- GaLi₂ [#189], on the lattice of Ag2Ga: PBE N(EF) 0.397 states/eV per atom
- AlBSb₂ [#156]: PBE N(EF) 0.079 states/eV per atom
- δ′-NbN [#194], -2% biaxial strain in the (11-20) plane: PBE N(EF) 0.199 states/eV per atom, average Fermi velocity 4.963 10⁵ m/s, elastic strain energy 18.24 meV per atom, mean in-plane stress (negative in compression) -13.80 GPa
- AgTi [#129]: LDA N(EF) 0.581 states/eV per atom, average Fermi velocity 3.943 10⁵ m/s
- marcasite FeTe₂: rev-vdW-DF2 N(EF) 0.051 states/eV per atom
- YInN2 [P4/mmm]: r2SCAN N(EF) 0.006 states/eV per atom
- Bi₄Au [#125]: PBE N(EF) 0.600 states/eV per atom
- Zr₃C [#167]: r2SCAN N(EF) 0.799 states/eV per atom
- rocksalt TaC, +1.5% uniaxial strain along [111]: LDA N(EF) 0.326 states/eV per atom, average Fermi velocity 9.373 10⁵ m/s
- TiScIn₂O₆ [#87], on the lattice of La2ScTiO6: r2SCAN (remark: doubtful: a missing or small moment may come from starting with too little spin, or none) N(EF) 0.254 states/eV per atom
- ordered Sr₀.₅Ca₀.₅NbO₃ [#123]: PBE N(EF) 0.265 states/eV per atom
- VWO₄ [#65]: AM05 N(EF) 0.518 states/eV per atom, spin polarization around the Fermi energy 49.82 %, maximum site-projected spin moment 1.303 μ_B
- MgP₂TiS₆, nanosheet: PBE (remark: not the ground state) N(EF) 0.203 states/eV per atom, spin polarization around the Fermi energy 36.67 %, maximum site-projected spin moment 1.191 μ_B
- Pb₄Pt₄YLa [#99]: LDA (remark: doubtful) N(EF) 0.567 states/eV per atom
- Cr₂YKO₆ [#123], on the lattice of RbYCr2O6: PBE N(EF) 0.333 states/eV per atom, spin polarization around the Fermi energy 100 %, maximum site-projected spin moment 1.590 μ_B
- Al₂CuAg [#10]: r2SCAN N(EF) 0.284 states/eV per atom, average Fermi velocity 9.301 10⁵ m/s